Computed values

With r²SCAN+U, we obtain for NaPr2MnTi2O9 (P1, triclinic) an E_form of -3.2 eV per atom.
Calculations on Cu3Ni4MnV16O48 (C2, monoclinic) with hybrid DFT (HSE06) (remark: the magnetic order is undecided) yield a net magnetic moment μ of 0.1 μ_B/atom.
Calculations on Zn on the Ag site in Ag2Ga2Se3S (C2, monoclinic) with a hydrogen-like model (on r²SCAN's band mass) (remark: a hydrogen-like estimate) yield a donor CTL below the CB minimum of 0.02 eV and a depth of the deepest CTL from the closest band edge of 0.02 eV.
Calculations on Zn8Be7AuS16 (P1, triclinic) with DFT (r2SCAN) (remark: the magnetic order is undecided) yield a net magnetic moment μ of 0.0 μ_B/atom.
Calculations on SrB2O4 (Pbcn) with a search for surface states (r²SCAN) yield a calculated extent of unoccupied surface states into the band gap of 0.09 eV, a calculated intrusion of filled surface bands into the bulk gap of 0.23 eV and a calculated portion of the bandgap spanned by surface states of 0.32 eV.
With DFT (r2SCAN), we obtain for K3SbS4(411) surface (I-43m, cubic) (remark: may be polar) a γ_surf of 0.4 J/m².
With DFT (r2SCAN), we obtain for Mn6AlSi (P4/mmm, tetragonal) an E_form of -0.2 eV per atom.
Calculations on CaCu4Sn2 (I4/mcm, tetragonal) with DFT (r2SCAN) yield a bulk modulus B0 of 90 GPa.
Calculations on Nb3Te (Pm-3n, cubic) with r²SCAN+rVV10 yield a shear elastic modulus of 96 GPa and an E of 245 GPa.
With DFT (r2SCAN), we obtain for Li11Nb12O36(01-4) surface (P1, triclinic) (remark: perhaps lowered by a distortion) a γ_surf of 0.9 J/m².
Calculations on Rb2HgSnTe4(110) surface (I-42m, tetragonal) with r²SCAN+rVV10 (remark: about 2.0 eV more on a face of like energy) yield an electron affinity (semilocal DFT) of 2.55 eV and an ionisation potential from a semi-local functional of 3.32 eV.
Calculations on Hf3GeO8 (I-42m, tetragonal) with hybrid DFT (HSE06) yield a net magnetic moment μ of 0.0 μ_B/atom.
With r²SCANh, we obtain for Ag7Cd5Si4S16 (P1, triclinic) (spin-restricted) a calculated band gap of 0.0 eV.
With DFT (r2SCAN), we obtain for LuBi3O6 (R-3, rhombohedral) a STH level depth of 1.21 eV, a STH binding energy of 0.44 eV and a STH level depth on oxygen of 0.00 eV.
Calculations on ZrTiSe4 (P2/m, monoclinic) with r²SCAN+rVV10 yield a ρ of 5.27 g/cc, a decomposition energy (negative if stable) of 19 meV per atom, an atomization energy per atom of 5.02 eV per atom and a N(EF) of 0.02 per eV per atom.
Calculations on La2Ni4ZnSi3(001) surface (P4mm, tetragonal) (slab: large) with DFT (r2SCAN) yield an Ead of H using r²SCAN of -0.28 eV, an Ead of S using r²SCAN of -3.362 eV and an E_ads(H) − E_ads(S) (r2SCAN) of 3.08 eV.